Calculations on Cs₂PtBr₃Cl (Amm2, orthorhombic) with r2SCAN+rVV10 yield a formation energy from the elements of -1.40 eV atom⁻¹.
With DFT (r2SCAN), we obtain for Mg₂RhGa (P6₃/mmc, hexagonal) a formation energy from the elements of -0.49 eV atom⁻¹.
Calculations on Ba₂Pt₃Sn₄Ge (P4̄m2, tetragonal) with DFT (r2SCAN) yield a formation energy from the elements of -0.76 eV atom⁻¹.
Calculations on La₂NbRh₄As₃ (P4̄m2, tetragonal) with DFT (r2SCAN) yield a formation energy from the elements of -0.99 eV atom⁻¹.
Calculations on LaCrFeC₂ (I4̄m2, tetragonal) with DFT (r2SCAN) yield a formation energy from the elements of -0.12 eV atom⁻¹.
With DFT (r2SCAN), we obtain for Pd₃Pt₂Zn₂ (C2/m, monoclinic) a formation energy from the elements of -0.37 eV atom⁻¹.
With DFT (r2SCAN), we obtain for Hf3Mn2Pd (P4/mmm) a formation energy from the elements of -0.26 eV atom⁻¹.
Calculations on Ba₃CeNi₂O₈ (P3̄m1, trigonal) with r2SCAN+U yield a formation energy from the elements of -2.39 eV atom⁻¹.
With DFT (r2SCAN), we obtain for Cs₂ZrTe₃O₁₂ (R3̄m, rhombohedral) a formation energy from the elements of -1.78 eV atom⁻¹.
With DFT (r2SCAN), we obtain for Th₂PuO₆ (P3̄m1, trigonal) a formation energy from the elements of -3.98 eV atom⁻¹.
With DFT (r2SCAN), we obtain for Ca₂Rh₅Ga₂Sb (P4/mbm, tetragonal) a formation energy from the elements of -0.68 eV atom⁻¹.
Calculations on SrPd₄In₂Ga (R3̄m, rhombohedral) with DFT (r2SCAN) yield a formation energy from the elements of -0.62 eV atom⁻¹.
With r2SCAN+rVV10, we obtain for K₃ReS₄ (Cmc2₁, orthorhombic) a formation energy from the elements of -1.03 eV atom⁻¹.
With DFT (r2SCAN), we obtain for CsNa₂Li₄B₇O₁₄ (P1̄, triclinic) a formation energy from the elements of -2.51 eV atom⁻¹.
With DFT (r2SCAN), we obtain for Y2Ni3AuGe4 (P-4m2) a formation energy from the elements of -0.67 eV atom⁻¹.
Calculations on CaAlSiO4(OH) (P212121) with DFT (r2SCAN) yield a formation energy from the elements of -2.94 eV atom⁻¹.
With DFT (r2SCAN), we obtain for Na2PbMgO4 (P2/m) a formation energy from the elements of -1.83 eV atom⁻¹.
Calculations on SrGaUO5 (C2/c) with r2SCAN+U yield a formation energy from the elements of -3.10 eV atom⁻¹.
With r2SCAN+rVV10, we obtain for C₁₄H₉Cl₂NO₅ (P1̄, triclinic) a formation energy from the elements of -0.21 eV atom⁻¹.
With r2SCAN+U, we obtain for Mg2ZnNiO4 (P2/m) a formation energy from the elements of -2.23 eV atom⁻¹.
Calculations on (N₂H₅)(H₂PO₄) (P2₁2₁2₁, orthorhombic) with r2SCAN+rVV10 yield a formation energy from the elements of -1.05 eV atom⁻¹.
With r2SCAN+rVV10, we obtain for Tc₂O₃Br₄ (C2/m, monoclinic) a formation energy from the elements of -1.00 eV atom⁻¹.
With r2SCAN+rVV10, we obtain for Cs₂CdHfTe₄ (Fddd, orthorhombic) a formation energy from the elements of -1.05 eV atom⁻¹.
Calculations on KPtPaS3 (Cmcm) with DFT (r2SCAN) yield a formation energy from the elements of -1.51 eV atom⁻¹.
Calculations on C₂H₆Br₂S (P2₁/c, monoclinic) with r2SCAN+rVV10 yield a formation energy from the elements of -0.20 eV atom⁻¹.
With DFT (r2SCAN), we obtain for Mn3Pd12Cu (P4/mmm) a formation energy from the elements of -0.29 eV atom⁻¹.
Calculations on LaMg2AuIn (I4mm) with DFT (r2SCAN) yield a formation energy from the elements of -0.56 eV atom⁻¹.
Calculations on InTiVCl₆ (C2/c, monoclinic) with r2SCAN+U+rVV10 yield a formation energy from the elements of -1.57 eV atom⁻¹.
Calculations on Y4InC2Bi (P-6m2) with DFT (r2SCAN) yield a formation energy from the elements of -0.64 eV atom⁻¹.
Calculations on Cu₃CrO₆ (R3̄, rhombohedral) with DFT (r2SCAN) yield a formation energy from the elements of -0.99 eV atom⁻¹.
Calculations on Ag3Po2Cl2 (C2/m) with r2SCAN+rVV10 yield a formation energy from the elements of -0.32 eV atom⁻¹.
With r2SCAN+rVV10, we obtain for Tl2SbOF5 (I4mm) a formation energy from the elements of -2.12 eV atom⁻¹.